DFT results

* rhombohedral NiPtO3 in R-3, no. 148: r2SCAN+U and HSE06 ε∞ 6.22, phonon contribution to the static permittivity 3.18, optical index n 2.49, optical anisotropy Δn 0.149, sub-gap reflectivity R 0.183, clamped-ion polarisability 8.03 Å³ per formula unit
* AlPS4 in I-4: DFT-r2SCAN ε∞ 4.74, phonon contribution to the static permittivity 2.26, optical index n 2.18, optical anisotropy Δn 0.031, sub-gap reflectivity R 0.137, clamped-ion polarisability 18.1 Å³ per formula unit